crystal  case  functional  remark  transition level above valence band of amorphous ZrO2 (0/-1) [eV]  transition level below conduction band of amorphous ZrO2 (0/-1) [eV]  transition level above valence band of amorphous Al2O3 (0/-1) [eV]  transition level below conduction band of amorphous Al2O3 (0/-1) [eV]
Zr replacing Al near the interface of an amorphous ZrO2 layer on amorphous Al2O3  d = 1.0 Å from interface 1 into a-Al2O3, local coordination 5 × O  HSE06  one site in one model; a metastable level; the glass itself may hold the carrier; not converged with the cell's size; this method missed its lab check  4.45  0.61  4.47  0.97